DFT results

interstitially incorporated In in amorphous Si4O5N2, ensemble mean over amorphous models, lowest-energy site in each | DD-PBE0 on r²SCAN geometries (remark: not checked against measurements; a learned potential made the glass) | (3+/2+) CTL above the VBM 1.25 eV | (2+/+) CTL above the VBM 1.76 eV
alpha-Si3N4 (space group P31c), Ir on Si's site, on the 6c site with 4 N neighbours at a mean 1.74 Å | DD-RSH-CAM (remark: spin-orbit coupling matters here, and is left out; less sure for a partly filled d or f shell) | (+/0) CTL above the VBM 2.64 eV | (+/0) CTL below the CBM 4.61 eV | (0/-) CTL above the VBM 3.82 eV | (0/-) CTL below the CBM 3.43 eV | (-/2-) CTL above the VBM 4.92 eV | (-/2-) CTL below the CBM 2.33 eV
2H-WS2 (space group P63/mmc), Bi on W's site | r²SCAN+rVV10 with HSE06 band edges (remark: not converged with the cell's size; spin-orbit coupling matters here, and is left out; a charge may not be stable; a lower state may be missing; this method missed its lab check) | (-/2-) CTL above the VBM 1.29 eV | (-/2-) CTL below the CBM 0.29 eV
InGaZnO4 (space group P2/m), Li on Zn's site next to Zn on Ga's site, with its cations ordered, in its lowest form at each charge | hybrid DFT (HSE06) (remark: its two charges lie on unlike sites or axes; not checked against measurements) | (+/0) CTL above the VBM 0.13 eV | pressure derivative of the (+1/0) level position above the valence-band maximum -2 meV/GPa | ∂(E_CBM − ε(+1/0))/∂P 25 meV/GPa
anosovite-type tantalum(V) nitride, substitutional Si on the N site (SiN), 8f Wyckoff site, 4 Ta neighbours, mean distance 2.12 Å | hybrid DFT (HSE06) (remark: a charge may not be stable; a lower state may be missing; not checked against measurements) | (5+/+) CTL above the VBM 2.02 eV | (5+/+) CTL below the CBM 0.25 eV
diamond cubic silicon, Zn-vacancy complex (ZnSi–VSi), total magnetic moment 0 μB for q = 0 and 1 μB for q = -1 | DFT (r2SCAN) (remark: it has rearranged away from the named sites; this method missed its lab check) | (0/-) CTL above the VBM 0.51 eV | (0/-) CTL below the CBM 0.26 eV
cubic cadmium(II) sulfide (space group F-43m), substitutional B on the S site (BS) | r²SCAN with HSE06 band edges | (3+/+) CTL above the VBM 1.33 eV | (3+/+) CTL below the CBM 0.78 eV | (+/-) CTL above the VBM 1.75 eV | (+/-) CTL below the CBM 0.36 eV
rhombohedral molybdenum(IV) sulfide, substitutional Cr on the Mo site (CrMo) | G0W0@r²SCAN + r²SCAN+rVV10 relaxation energies (remark: less sure for a partly filled d or f shell; not converged with the cell's size; not checked against measurements) | (0/-) CTL above the VBM 1.22 eV
N on S's site in free-standing monolayer MoSSe (Janus 2H) | r²SCAN+rVV10 + SOC (remark: such values missed their lab check) | (+/0) CTL above the VBM -0.08 eV | (+/0) CTL below the CBM 1.67 eV | (+1/0) charge transition level relative to the vacuum level -5.89 eV | (0/-) CTL above the VBM 0.86 eV | (0/-) CTL below the CBM 0.73 eV | (0/-1) charge transition level relative to the vacuum level -4.95 eV
monoclinic HfO2 (space group P21/c), interstitial Ag | r²SCAN with HSE06 band edges (remark: a lower state may be missing; less sure for a partly filled d or f shell; the carriers may be the host's own; an unsure finite-size correction; the host's gap may be too narrow) | (3+/2+) CTL above the VBM 1.21 eV | (3+/2+) CTL below the CBM 4.48 eV
As-for-S substitution in a freestanding monolayer of GaS | rev-vdW-DF2 (remark: such values missed their lab check) | (+/0) CTL above the VBM -0.09 eV | (+/0) CTL below the CBM 2.52 eV | (+1/0) charge transition level relative to the vacuum level -6.54 eV | (0/-) CTL above the VBM 0.90 eV | (0/-) CTL below the CBM 1.53 eV | (0/-1) charge transition level relative to the vacuum level -5.55 eV
zinc-blende Si0.5Ge0.5 (space group F-43m), Zn interstitial (Zn_i), chemically ordered alloy, most stable configuration at every charge state | hybrid DFT (HSE06) (remark: not checked against measurements) | (2+/+) CTL above the VBM 0.14 eV | pressure derivative of the (+2/+1) level position above the valence-band maximum 0 meV/GPa | ∂(E_CBM − ε(+2/+1))/∂P -18 meV/GPa
an adatom of Y on free-standing monolayer 2H-MoTe2 | r²SCAN+rVV10 + SOC (remark: such values missed their lab check) | (2+/+) CTL above the VBM -0.13 eV | (2+/+) CTL below the CBM 1.17 eV | (+2/+1) charge transition level relative to the vacuum level -5.08 eV | (+/0) CTL above the VBM 0.60 eV | (+/0) CTL below the CBM 0.44 eV | (+1/0) charge transition level relative to the vacuum level -4.35 eV
A-type lanthanum(III) oxide, substitutional As on the La site (AsLa) | G0W0@r²SCAN + r²SCAN relaxation energies (remark: r2SCAN misplaces the host's 4f levels; the host's gap may be too narrow; not converged with the cell's size; not checked against measurements) | (2+/0) CTL above the VBM 2.37 eV
α-Al2O3 (space group R-3c), Si on Al's site next to interstitial H, in its lowest form at each charge | DD-r²SCAN (remark: the pair may not be bound; not checked against measurements) | (2+/0) CTL above the VBM 6.21 eV | pressure derivative of the (+2/0) level position above the valence-band maximum 15 meV/GPa | ∂(E_CBM − ε(+2/0))/∂P 35 meV/GPa
corundum-type gallia, substitutional Pt on the Ga site (PtGa) | r²SCAN with HSE06 band edges (remark: spin-orbit coupling matters here, and is left out; less sure for a partly filled d or f shell; the host's gap may be too narrow) | (2+/+) CTL above the VBM 0.77 eV | (2+/+) CTL below the CBM 3.87 eV
4H-silicon carbide, H–H complex (H_i–H_i), energetically preferred configuration in each charge state | hybrid DFT (HSE06) (remark: the pair may not be bound; not checked against measurements) | (0/2-) CTL above the VBM 2.81 eV | pressure derivative of the (0/-2) level position above the valence-band maximum 4 meV/GPa | ∂(E_CBM − ε(0/-2))/∂P -1 meV/GPa
wurtzite beryllia (space group P6_3mc), F–H complex (F_O–H_i), energetically preferred configuration in each charge state | hybrid DFT (HSE06) (remark: the pair may not be bound; not checked against measurements) | (2+/0) CTL above the VBM 4.36 eV | pressure derivative of the (+2/0) level position above the valence-band maximum 1 meV/GPa | ∂(E_CBM − ε(+2/0))/∂P 49 meV/GPa
w-aluminum nitride, C interstitial (C_i) | r²SCAN with HSE06 band edges (remark: a lower state may be missing; the host's gap may be too narrow) | (2+/+) CTL above the VBM 2.05 eV | (2+/+) CTL below the CBM 3.55 eV | (+/0) CTL above the VBM 2.87 eV | (+/0) CTL below the CBM 2.73 eV | (0/-) CTL above the VBM 3.87 eV | (0/-) CTL below the CBM 1.73 eV
hexagonal boron nitride, W interstitial (W_i) | r²SCAN+rVV10 with HSE06 band edges (remark: a lower state may be missing; spin-orbit coupling matters here, and is left out; less sure for a partly filled d or f shell; an unsure finite-size correction; the host's gap may be too narrow) | (2+/+) CTL above the VBM 1.22 eV | (2+/+) CTL below the CBM 4.30 eV
monoclinic zirconium oxide (space group P2_1/c), substitutional Si on the O site (SiO), 4e Wyckoff site with mixed coordination by zirconium (3) and oxygen (1), ⟨d⟩ = 2.21 Å over all neighbours | G0W0@r²SCAN + r²SCAN relaxation energies (remark: the host's gap may be too narrow; the carriers probably lie mostly on the host's atoms; not converged with the cell's size; not checked against measurements) | (0/2-) CTL above the VBM 4.65 eV
alpha-AlF3 (space group R-3c), Ge on Al's site | hybrid DFT (HSE06) (remark: the host's gap may be too narrow; this method missed its lab check) | (+/-) CTL above the VBM 6.59 eV | (+/-) CTL below the CBM 3.95 eV
2H-molybdenum diselenide, substitutional Sb on the Mo site (SbMo) | G0W0@r²SCAN + r²SCAN+rVV10 relaxation energies (remark: not converged with the cell's size; not checked against measurements) | (0/-) CTL above the VBM 0.46 eV
oxygen interstitial (O_i) in amorphous In-Zn oxide with In:Zn = 5:1, at a site where it rests at charge 0 as a peroxide ion, with O bonded to In at 2.31 Å, In at 2.36 Å, In at 2.42 Å, and O bonded to Zn at 2.06 Å, In at 2.20 Å, In at 2.39 Å | HSE06 (relaxed in HSE06) (remark: a learned potential made the glass; not checked against measurements, and a related check on crystals missed; one site in one model) | (0/2-) CTL above the VBM 1.77 eV
ScAl7N8 (space group Cm), interstitial Ru, an ordered alloy | r²SCAN with HSE06 band edges (remark: a lower state may be missing; less sure for a partly filled d or f shell; a charge may not be stable; the host's gap may be too narrow) | (+/0) CTL above the VBM 3.57 eV | (+/0) CTL below the CBM 1.77 eV
α-quartz silicon dioxide, substitutional P on the O site (PO), spin-polarized, total moment 1 μB at charge state +2 and 2 μB at charge state +1, not the lowest-energy structure but a metastable one at charge state +2 | HISS (remark: it has rearranged away from the named sites; the spin is unsure; this method missed its lab check) | (2+/+) CTL above the VBM 2.24 eV | (2+/+) CTL below the CBM 6.74 eV
wurtzite GaN (space group P63mc), interstitial Ni, in its lowest form at each charge | DD-r²SCAN (remark: not checked against measurements) | (2+/+) CTL above the VBM 1.71 eV | pressure derivative of the (+2/+1) level position above the valence-band maximum 8 meV/GPa | ∂(E_CBM − ε(+2/+1))/∂P 30 meV/GPa
YAG (yttrium aluminum garnet) (space group Ia-3d), substitutional W on the Al site (WAl), at the 16a Wyckoff position with 6 O nearest neighbours, average distance 1.92 Å | DD-RSH-CAM (remark: spin-orbit coupling matters here, and is left out; less sure for a partly filled d or f shell; a charge may not be stable; the carriers may be the host's own; the host's gap may be too wide) | (-/2-) CTL above the VBM 7.88 eV | (-/2-) CTL below the CBM 0.21 eV | (2-/3-) CTL above the VBM 7.99 eV | (2-/3-) CTL below the CBM 0.10 eV
bixbyite indium sesquioxide, substitutional H on the O site (HO) | r²SCAN with HSE06 band edges + a hydrogenic model with r²SCAN's band mass (remark: the host's gap may be too narrow; this method missed its lab check) | (+/0) CTL above the VBM 2.58 eV | (+/0) CTL below the CBM 0.03 eV
Hf_W–H_ad defect pair in a free-standing trigonal-prismatic (2H) WSe2 monolayer | rev-vdW-DF2 (remark: depends on the cell's size; the same atoms are lower as another defect; such values missed their lab check) | (+/0) CTL above the VBM -0.24 eV | (+/0) CTL below the CBM 1.84 eV | (+1/0) charge transition level relative to the vacuum level -5.55 eV
ordered Hf0.5Zr0.5O2 (space group Pc), substitutional Pt on the Hf site (PtHf), chemically ordered alloy, most stable configuration at every charge state | DD-r²SCAN (remark: not checked against measurements) | (+/0) CTL above the VBM 1.37 eV | pressure derivative of the (+1/0) level position above the valence-band maximum -6 meV/GPa | ∂(E_CBM − ε(+1/0))/∂P 19 meV/GPa
substitutional N on the O site in amorphous In-Zn-O (In:Zn = 2:1), oxygen position formerly bound to one zinc (1.98 Å) and three indium atoms (2.12, 2.12, 2.59 Å) | DFT (r2SCAN) (remark: a learned potential made the glass; not checked against measurements, and a related check on crystals missed; one site in one model; in a larger cell the conduction band may take its electrons) | (+/-) CTL above the VBM 0.51 eV